Computed values

At the DFT (HSE06) level, AlVO3 in R-3, #148 (start: HSE06) shows a HSE06 starting-point band gap for G0W0 of 2.91 eV.
According to DFT (r2SCAN), Ca3Ga3N5 in P-1, #2 has a density ρ of 4.37 g/cm^3, a decomposition energy (negative if stable) of 35 meV/atom and a cohesive energy of the solid of 4.36 eV/atom.
At the r²SCAN+rVV10 level, BaAl4S7 in Pmn21 shows a magnetic moment per atom of 0.00 μB/atom.
At the DFT (r2SCAN) level, Sc7Mn6Ge8 in I4/mmm, #139 shows a magnetic moment per atom of 0.01 μB/atom.
According to diffusion Monte Carlo on cohesion (with LDA's fixed nodes), Li2SrCl4 in I-4, #82 has an E_coh (DMC) of 3.854 eV/atom.
According to r²SCAN+rVV10, Rb3Ag3Bi2 in R-3m has a magnetic moment per atom of 0.00 μB/atom.
At the a learned potential (on structures that it relaxed and DFT didn't) level, ordered Ba0.5Sr0.5O in R-3m, #166 (ion: O, by: vacancy, directions: 1) shows an Em(V_O) along the lowest-barrier path (MLIP) of 1.20 eV.
According to r²SCAN+U, Mg3MnO4 in Cmmm has a magnetic moment per atom of 0.00 μB/atom.
Measurements on ZnSO4 (Pnma) find a density of 3.8 g/cm³ and a cohesive energy of 2389 kJ/mol (atomisation enthalpy at 298 K). According to DFT (r2SCAN), ZnSO4 in Pnma has a density ρ of 3.91 g/cm^3, a decomposition energy (negative if stable) of -50 meV/atom and a cohesive energy of the solid of 4.20 eV/atom.
According to DFT (r2SCAN), Ni7Si in Fm-3m, #225 has an elastic shear modulus of 104 GPa and an elastic modulus of 271 GPa.
At the DFT (r2SCAN) level, BiScO3 in R3c, #161 shows an elastic shear modulus of 42 GPa and an elastic modulus of 109 GPa.
At the DFT (r2SCAN) level, ReCo2 (210) in Fd-3m, #227 shows a vacuum work function of 4.50 eV.